{"formula": "Al3N4Y", "sg": "Cm, monoclinic", "case": "C_i, an ordered alloy, in the growth that favours it most, with chemical potentials relative to the elements of 0 eV for C", "xc": "r2SCAN with HSE06 band edges", "remark": "a lower state may be missing; an unsure finite-size correction; not checked against measurements", "formation energy in the +4 charge state with the Fermi level at the valence band maximum [eV]": -2.58, "formation energy in the +3 charge state with the Fermi level at the valence band maximum [eV]": -0.94}
{"formula": "GeSi3", "sg": "P-4m2, tetragonal", "case": "Fe_Ge, an ordered alloy, in the growth that favours it most, with chemical potentials relative to the elements of -0.84 eV for Fe and 0 eV for Ge", "xc": "r2SCAN with HSE06 band edges", "remark": "not checked against measurements", "formation energy in the 0 charge state with the Fermi level at the valence band maximum [eV]": 3.28, "formation energy in the -1 charge state with the Fermi level at the valence band maximum [eV]": 3.98, "formation energy in the -2 charge state with the Fermi level at the valence band maximum [eV]": 5.15, "energy of defect formation with the Fermi level at the gap centre [eV]": 3.28}
{"formula": "zirconium dioxide (ZrO2)", "sg": "P42/nmc, tetragonal", "case": "Rh_Zr, in the growth that favours it most, with chemical potentials relative to the elements of -0.32 eV for Rh and -8.6 eV for Zr", "xc": "r2SCAN with HSE06 band edges", "remark": "an unsure finite-size correction; not checked against measurements", "formation energy in the +7 charge state with the Fermi level at the valence band maximum [eV]": -6.59}
{"formula": "indium gallium zinc oxide (ZnInGaO4)", "sg": "R3m, rhombohedral", "case": "Nb_In, in the growth that favours it most, with chemical potentials relative to the elements of -2.75 eV for Nb and -0.02 eV for In", "xc": "r2SCAN with HSE06 band edges", "remark": "not checked against measurements", "formation energy in the +2 charge state with the Fermi level at the valence band maximum [eV]": -4.46, "energy of defect formation with the Fermi level at the gap centre [eV]": -1.43}
{"formula": "4H-SiC", "sg": "P63mc", "case": "interstitial Fe, in the growth that favours it most, with chemical potentials relative to the elements of -0.1 eV for Fe", "xc": "r2SCAN with HSE06 band edges", "remark": "a lower state may be missing; not checked against measurements", "formation energy in the +2 charge state with the Fermi level at the valence band maximum [eV]": 2.61, "formation energy in the +1 charge state with the Fermi level at the valence band maximum [eV]": 3.92, "formation energy in the 0 charge state with the Fermi level at the valence band maximum [eV]": 5.61, "formation energy in the -1 charge state with the Fermi level at the valence band maximum [eV]": 8.05, "formation energy in the -2 charge state with the Fermi level at the valence band maximum [eV]": 10.80, "energy of defect formation with the Fermi level at the gap centre [eV]": 5.49}
{"formula": "cassiterite (stannic oxide)", "case": "Pt_i, in the growth that favours it most, with chemical potentials relative to the elements of 0 eV for Pt", "xc": "r2SCAN with HSE06 band edges + a hydrogenic model with r2SCAN's band mass", "remark": "a lower state may be missing; not checked against measurements", "formation energy in the +1 charge state with the Fermi level at the valence band maximum [eV]": 3.16, "formation energy in the 0 charge state with the Fermi level at the valence band maximum [eV]": 5.99}
{"formula": "Si2ON2", "sg": "Cmc21", "case": "As on O's site, in the growth that favours it most, with chemical potentials relative to the elements of 0 eV for As and -4.5 eV for O", "xc": "r2SCAN with HSE06 band edges", "remark": "not converged with the cell's size; an unsure finite-size correction; not checked against measurements", "formation energy in the +3 charge state with the Fermi level at the valence band maximum [eV]": 0.11, "formation energy in the +2 charge state with the Fermi level at the valence band maximum [eV]": 0.53}
{"formula": "trigonal LN", "case": "Hf_Nb, in the growth that favours it most, with chemical potentials relative to the elements of -9.21 eV for Hf and -7.72 eV for Nb", "xc": "r2SCAN with HSE06 band edges + a polaron self-interaction correction", "remark": "not checked against measurements", "formation energy in the 0 charge state with the Fermi level at the valence band maximum [eV]": 2.10}
{"formula": "alpha-arsenic tritelluride", "case": "Na_As, on the 4i site with 3 Te neighbours at a mean 2.66 Å, in the growth that favours it most, with chemical potentials relative to the elements of -1.83 eV for Na and 0 eV for As", "xc": "r2SCAN+rVV10 with HSE06 band edges", "remark": "a lower state may be missing; not checked against measurements", "formation energy in the 0 charge state with the Fermi level at the valence band maximum [eV]": 1.03, "formation energy in the -2 charge state with the Fermi level at the valence band maximum [eV]": 1.45, "energy of defect formation with the Fermi level at the gap centre [eV]": 0.69}
{"formula": "3R-molybdenum disulphide", "sg": "R3m, rhombohedral", "case": "Si_S, on the 3a site with 3 Mo neighbours at a mean 2.40 Å, in the growth that favours it most, with chemical potentials relative to the elements of -0.59 eV for Si and -1.33 eV for S", "xc": "r2SCAN+rVV10 with HSE06 band edges", "remark": "a lower state may be missing; not checked against measurements", "formation energy in the -1 charge state with the Fermi level at the valence band maximum [eV]": 3.06, "formation energy in the -2 charge state with the Fermi level at the valence band maximum [eV]": 4.17, "energy of defect formation with the Fermi level at the gap centre [eV]": 2.35}
{"formula": "rutile (titania)", "case": "Ru_i, with the pure elements as reservoirs", "xc": "HSE06 hybrid DFT", "remark": "a lower state may be missing; an unsure finite-size correction; a hybrid suits this metal reservoir poorly; not checked against measurements", "formation energy in the +6 charge state with the Fermi level at the valence band maximum [eV]": -9.08}
{"formula": "α-stannous oxide", "sg": "P4/nmm, tetragonal", "case": "W_i, in the growth that favours it most, with chemical potentials relative to the elements of -0.73 eV for W", "xc": "r2SCAN+rVV10 with HSE06 band edges", "remark": "an unsure finite-size correction; a lower state may be missing; not checked against measurements", "formation energy in the +2 charge state with the Fermi level at the valence band maximum [eV]": 5.57, "formation energy in the +1 charge state with the Fermi level at the valence band maximum [eV]": 4.72, "formation energy in the 0 charge state with the Fermi level at the valence band maximum [eV]": 4.94, "formation energy in the -1 charge state with the Fermi level at the valence band maximum [eV]": 5.92, "energy of defect formation with the Fermi level at the gap centre [eV]": 4.86}
{"formula": "wurtzite cadmium selenide", "sg": "P63mc, hexagonal", "case": "C_Se, with the pure elements as reservoirs", "xc": "HSE06 hybrid DFT", "remark": "not checked against measurements", "formation energy in the -2 charge state with the Fermi level at the valence band maximum [eV]": 8.95}
{"formula": "2H-tungsten diselenide", "case": "Mn_W, in the growth that favours it most, with chemical potentials relative to the elements of -1.79 eV for Mn and -1.45 eV for W", "xc": "r2SCAN+rVV10 with HSE06 band edges", "remark": "a lower state may be missing; the defect may not keep this charge in a larger cell; not checked against measurements", "formation energy in the -3 charge state with the Fermi level at the valence band maximum [eV]": 5.89}
{"formula": "Al7InN8", "sg": "Cm, monoclinic", "case": "Ag_Al, an ordered alloy, on the 2a site with 4 N neighbours at a mean 1.91 Å, with chemical potentials relative to the elements of -0.19 eV for Ag and -3.06 eV for Al", "xc": "r2SCAN with HSE06 band edges + a polaron self-interaction correction", "remark": "not converged with the cell's size; not checked against measurements", "formation energy in the -1 charge state with the Fermi level at the valence band maximum [eV]": 6.44}
{"formula": "2H-WS2", "sg": "P63/mmc", "case": "I on S's site, in the growth that favours it most, with chemical potentials relative to the elements of -1.06 eV for I and -1.37 eV for S", "xc": "r2SCAN+rVV10 with HSE06 band edges", "remark": "not converged with the cell's size; not checked against measurements", "formation energy in the +1 charge state with the Fermi level at the valence band maximum [eV]": 1.63, "formation energy in the 0 charge state with the Fermi level at the valence band maximum [eV]": 2.80, "formation energy in the -1 charge state with the Fermi level at the valence band maximum [eV]": 4.29, "energy of defect formation with the Fermi level at the gap centre [eV]": 2.42}
{"formula": "orthorhombic antimony triselenide", "case": "Y_Sb, on the 4c site with 6 Se neighbours at a mean 2.95 Å, in the growth that favours it most, with chemical potentials relative to the elements of -4.77 eV for Y and 0 eV for Sb", "xc": "r2SCAN+rVV10 with HSE06 band edges", "remark": "not checked against measurements", "formation energy in the +2 charge state with the Fermi level at the valence band maximum [eV]": -0.28, "formation energy in the +1 charge state with the Fermi level at the valence band maximum [eV]": 0.28, "formation energy in the 0 charge state with the Fermi level at the valence band maximum [eV]": 0.26, "formation energy in the -1 charge state with the Fermi level at the valence band maximum [eV]": 1.86, "formation energy in the -2 charge state with the Fermi level at the valence band maximum [eV]": 2.84, "energy of defect formation with the Fermi level at the gap centre [eV]": 0.26}
{"formula": "monoclinic arsenic selenide", "sg": "P21/c, monoclinic", "case": "W_i, in the growth that favours it most, with chemical potentials relative to the elements of -1.38 eV for W", "xc": "r2SCAN+rVV10 with HSE06 band edges", "remark": "a lower state may be missing; not checked against measurements", "formation energy in the +3 charge state with the Fermi level at the valence band maximum [eV]": 1.59, "formation energy in the +2 charge state with the Fermi level at the valence band maximum [eV]": 1.76, "formation energy in the +1 charge state with the Fermi level at the valence band maximum [eV]": 2.25, "formation energy in the 0 charge state with the Fermi level at the valence band maximum [eV]": 3.15, "formation energy in the -1 charge state with the Fermi level at the valence band maximum [eV]": 4.79, "formation energy in the -2 charge state with the Fermi level at the valence band maximum [eV]": 6.16}
{"formula": "monoclinic hafnia", "case": "F_O, on the 4e site with 3 Hf + 1 O neighbours at a mean 2.19 Å, in the growth that favours it most, with chemical potentials relative to the elements of -5.08 eV for F and -5.67 eV for O", "xc": "r2SCAN with HSE06 band edges", "remark": "not checked against measurements", "formation energy in the +1 charge state with the Fermi level at the valence band maximum [eV]": -4.24, "formation energy in the -1 charge state with the Fermi level at the valence band maximum [eV]": 6.60, "energy of defect formation with the Fermi level at the gap centre [eV]": -1.40}
{"formula": "zinc-blende gallium antimonide", "sg": "F-43m, cubic", "case": "P_i, in the growth that favours it most, with chemical potentials relative to the elements of -0.61 eV for P", "xc": "r2SCAN+rVV10 with HSE06 band edges", "remark": "an unsure finite-size correction; a lower state may be missing; not checked against measurements", "formation energy in the +1 charge state with the Fermi level at the valence band maximum [eV]": 2.81, "formation energy in the -1 charge state with the Fermi level at the valence band maximum [eV]": 3.71, "formation energy in the -2 charge state with the Fermi level at the valence band maximum [eV]": 4.93, "formation energy in the -3 charge state with the Fermi level at the valence band maximum [eV]": 5.77}
{"formula": "alpha-Al2O3", "sg": "R-3c", "case": "interstitial Au, with the pure elements as reservoirs", "xc": "HSE06 hybrid DFT", "remark": "a lower state may be missing; an unsure finite-size correction; the guest may have taken a host atom's site; not checked against measurements", "formation energy in the +5 charge state with the Fermi level at the valence band maximum [eV]": 0.25}
{"formula": "In3AlAs4", "sg": "P-43m", "case": "Na on Al's site, an ordered alloy, with the pure elements as reservoirs", "xc": "HSE06 hybrid DFT", "remark": "not converged with the cell's size; not checked against measurements", "formation energy in the -1 charge state with the Fermi level at the valence band maximum [eV]": 3.22}
{"formula": "Al7BN8", "sg": "Cm", "case": "interstitial Zn, an ordered alloy, in the growth that favours it most, with chemical potentials relative to the elements of 0 eV for Zn", "xc": "r2SCAN with HSE06 band edges", "remark": "a lower state may be missing; the guest may have taken a host atom's site; not checked against measurements", "formation energy in the +1 charge state with the Fermi level at the valence band maximum [eV]": 1.13}
{"formula": "periclase (magnesia)", "case": "Pd_i, in the growth that favours it most, with chemical potentials relative to the elements of 0 eV for Pd", "xc": "r2SCAN with HSE06 band edges", "remark": "a lower state may be missing; the defect may not keep this charge in a larger cell; an unsure finite-size correction; not checked against measurements", "formation energy in the +4 charge state with the Fermi level at the valence band maximum [eV]": 4.41}
{"formula": "wurtzite gallium(III) nitride", "case": "As_N, in the growth that favours it most, with chemical potentials relative to the elements of -0.9 eV for As and -1.3 eV for N", "xc": "r2SCAN with HSE06 band edges", "remark": "not converged with the cell's size; the defect may not keep this charge in a larger cell; an unsure finite-size correction; not checked against measurements", "formation energy in the +3 charge state with the Fermi level at the valence band maximum [eV]": 2.81}
{"formula": "ferroelectric lithium tantalate", "case": "Zn_Ta, in the growth that favours it most, with chemical potentials relative to the elements of -2.18 eV for Zn and -8.51 eV for Ta", "xc": "r2SCAN with HSE06 band edges", "remark": "not checked against measurements", "formation energy in the -3 charge state with the Fermi level at the valence band maximum [eV]": 9.85, "energy of defect formation with the Fermi level at the gap centre [eV]": 1.69}
{"formula": "diamond-cubic Ge", "sg": "Fd-3m", "case": "interstitial Mg, in the growth that favours it most, with chemical potentials relative to the elements of -0.53 eV for Mg", "xc": "r2SCAN with HSE06 band edges", "remark": "an unsure finite-size correction; a lower state may be missing; not checked against measurements", "formation energy in the +2 charge state with the Fermi level at the valence band maximum [eV]": 1.66, "energy of defect formation with the Fermi level at the gap centre [eV]": 2.42}
{"formula": "Zn2SnO4", "sg": "P4122", "case": "H on O's site, on the 8d site with 3 Zn + 1 Sn neighbours at a mean 2.04 Å, in the growth that favours it most, with chemical potentials relative to the elements of -0.71 eV for H and -2.81 eV for O", "xc": "r2SCAN with HSE06 band edges", "remark": "not checked against measurements", "formation energy in the +1 charge state with the Fermi level at the valence band maximum [eV]": -1.11, "energy of defect formation with the Fermi level at the gap centre [eV]": 0.53}
{"formula": "zinc-blende aluminum antimonide", "case": "Mn_Al, in the growth that favours it most, with chemical potentials relative to the elements of -0.43 eV for Mn and -0.3 eV for Al", "xc": "r2SCAN+rVV10 with HSE06 band edges", "remark": "the defect may not keep this charge in a larger cell; not checked against measurements", "formation energy in the -2 charge state with the Fermi level at the valence band maximum [eV]": 3.90}
{"formula": "zircon-type hafnium orthosilicate", "case": "In_Hf, in the growth that favours it most, with chemical potentials relative to the elements of -2.98 eV for In and -9.33 eV for Hf", "xc": "r2SCAN with HSE06 band edges + a polaron self-interaction correction", "remark": "not checked against measurements", "formation energy in the 0 charge state with the Fermi level at the valence band maximum [eV]": 2.48}
{"formula": "HZO (HfZrO4)", "sg": "P21, monoclinic", "case": "Ti_Hf, an ordered alloy, in the growth that favours it most, with chemical potentials relative to the elements of -7.8 eV for Ti and -9.21 eV for Hf", "xc": "r2SCAN with HSE06 band edges", "remark": "not checked against measurements", "formation energy in the +2 charge state with the Fermi level at the valence band maximum [eV]": -1.15, "formation energy in the 0 charge state with the Fermi level at the valence band maximum [eV]": 0.49, "formation energy in the -1 charge state with the Fermi level at the valence band maximum [eV]": 4.48, "formation energy in the -2 charge state with the Fermi level at the valence band maximum [eV]": 9.37, "energy of defect formation with the Fermi level at the gap centre [eV]": 0.49}
{"formula": "alpha-beryllia", "case": "F_i, in the growth that favours it most, with chemical potentials relative to the elements of -2.83 eV for F", "xc": "r2SCAN with HSE06 band edges", "remark": "a lower state may be missing; not checked against measurements", "formation energy in the +1 charge state with the Fermi level at the valence band maximum [eV]": 3.06, "formation energy in the 0 charge state with the Fermi level at the valence band maximum [eV]": 6.53, "formation energy in the -1 charge state with the Fermi level at the valence band maximum [eV]": 9.68, "energy of defect formation with the Fermi level at the gap centre [eV]": 4.90}